Calculations on Pd2AgSn6 (space group C2/m) with DFT (r2SCAN) (remark: doubtful) yield a lattice constant a of 12.98 Å.